DFT results

| Formula | System | Theory | Remark | Result |
|---|---|---|---|---|
| Pd + Re system (two neutral atoms in free space) | zero of energy at infinitely separated atoms, lowest electronic state obtained | scalar-relativistic LDA | not checked against measurements; lacks spin-orbit coupling, which matters here | interaction energy (1.8 Å apart) 1.323 eV; interaction energy (2 Å apart) -2.172 eV; interaction energy (2.2 Å apart) -3.219 eV |
| P + Lu system (two neutral atoms in free space) | zero of energy at infinitely separated atoms, lowest electronic state obtained | scalar-relativistic CCSD(T) | not checked against measurements | interaction energy (0.45 Å apart) 2088.9 eV; interaction energy (0.5 Å apart) 1506.5 eV; interaction energy (0.6 Å apart) 818.7 eV; interaction energy (0.7 Å apart) 480.5 eV; interaction energy (0.8 Å apart) 298.4 eV; interaction energy (0.9 Å apart) 189.7 eV |
| an isolated pair of neutral Ar and W atoms | lowest electronic state found, relative to the separate atoms | scalar-relativistic CCSD(T) | not checked against measurements; lacks spin-orbit coupling, which matters here | interaction energy (2.8 Å apart) 0.220 eV; interaction energy (3 Å apart) 0.108 eV; interaction energy (3.25 Å apart) 0.033 eV |
| Ir + Au system (two neutral atoms in free space) | zero of energy at infinitely separated atoms, lowest electronic state obtained | scalar-relativistic LDA | not checked against measurements | interaction energy (1 Å apart) 328.2 eV; interaction energy (1.1 Å apart) 202.8 eV |